DFT results

Mn4FePtNi4, (110)-oriented film, about 9 Å thick (on the ordered crystal's own axes), with Pd for the outermost Mn; r2SCAN; electron work function: 4.5 eV
trigonal La3BiS2 in P-3m1, trigonal, (11-20) facet, 6.4 Å film; vdW-DF-C09; electron work function: 2.8 eV
Co5Pt6Cu, (010) film, about 11 Å thick ({110} on the underlying tetragonal axes), with Ni for the outermost Co; PBEsol; electron work function: 5.4 eV
triclinic LaAu3As2 in P-1, triclinic, (1 0 0) facet, 8.4 Å film; MS1; electron work function: 3.6 eV